formula & space group & method & remark & result \\
\hline
NaBaAgGeS4 & I-4 & PBEsol & - & elastic constant C13 28.84 GPa; elastic constant C33 51.95 GPa; elastic constant C44 15.90 GPa; Poisson's ratio (Hill average) 0.337; longitudinal speed of sound in a polycrystal 3.951 km/s; transverse speed of sound in a polycrystal 1.958 km/s \\
MgCu2HfTe4 & I-42m & PBEsol & - & elastic constant C13 44.90 GPa; elastic constant C33 67.43 GPa; elastic constant C44 10.50 GPa; Poisson's ratio (Hill average) 0.399; longitudinal speed of sound in a polycrystal 3.326 km/s; transverse speed of sound in a polycrystal 1.361 km/s \\
Kr & #194 & HSE06+D3 & - & elastic constant C13 0.68 GPa; elastic constant C33 3.13 GPa; elastic constant C44 0.74 GPa; Poisson's ratio (Hill average) 0.261 \\
La2MgSiS6 & #148 & r²SCAN & - & elastic constant C13 38.16 GPa; elastic constant C33 110.0 GPa; elastic constant C44 11.88 GPa; Poisson's ratio (Hill average) 0.371; longitudinal speed of sound in a polycrystal 4.764 km/s; transverse speed of sound in a polycrystal 2.156 km/s \\
Cu2Pd5Cr & #139 & PBEsol & not the ground state & elastic constant C13 167.0 GPa; elastic constant C33 221.1 GPa; elastic constant C44 105.5 GPa; largest spin moment on one atom 2.738 μB; Poisson's ratio (Hill average) 0.336; longitudinal speed of sound in a polycrystal 5.070 km/s \\
Al2Co3Mn & #123 & PBEsol & - & elastic constant C13 153.8 GPa; elastic constant C33 295.4 GPa; elastic constant C44 150.0 GPa; largest spin moment on one atom 2.599 μB; magnetocrystalline anisotropy (positive for an easy axis) 0.001 meV/atom; magnetocrystalline anisotropy per volume (positive for an easy axis) 0.018 MJ/m³ \\
Ca4P2HBr & R-3m & PBEsol & - & elastic constant C13 22.85 GPa; elastic constant C33 33.96 GPa; elastic constant C44 24.72 GPa; Poisson's ratio (Hill average) 0.247; longitudinal speed of sound in a polycrystal 4.808 km/s; transverse speed of sound in a polycrystal 2.787 km/s \\
MgZrN2 & I41/amd & LDA & - & elastic constant C13 116.5 GPa; elastic constant C33 306.6 GPa; elastic constant C44 154.6 GPa; Poisson's ratio (Hill average) 0.213; longitudinal speed of sound in a polycrystal 8.711 km/s; transverse speed of sound in a polycrystal 5.262 km/s \\
PbB2Te4 & #97 & r²SCAN & - & elastic constant C13 16.23 GPa; elastic constant C33 113.9 GPa; elastic constant C44 17.28 GPa; Poisson's ratio (Hill average) 0.272; longitudinal speed of sound in a polycrystal 3.111 km/s; transverse speed of sound in a polycrystal 1.742 km/s \\
Yb4Bi2O & I4/mmm & PBEsol & - & elastic constant C13 25.38 GPa; elastic constant C33 107.4 GPa; elastic constant C44 25.23 GPa; median energy of the optical transitions 3.099 eV; Poisson's ratio (Hill average) 0.230; longitudinal speed of sound in a polycrystal 3.092 km/s \\
Zr2BiAs & R-3m & AM05 & - & elastic constant C13 83.69 GPa; elastic constant C33 153.0 GPa; elastic constant C44 79.22 GPa; Poisson's ratio (Hill average) 0.289; longitudinal speed of sound in a polycrystal 4.505 km/s; transverse speed of sound in a polycrystal 2.455 km/s \\
Mn3N & #187 & PBEsol & - & elastic constant C13 177.6 GPa; elastic constant C33 746.0 GPa; elastic constant C44 193.1 GPa; Poisson's ratio (Hill average) 0.240; longitudinal speed of sound in a polycrystal 8.694 km/s; transverse speed of sound in a polycrystal 5.084 km/s \\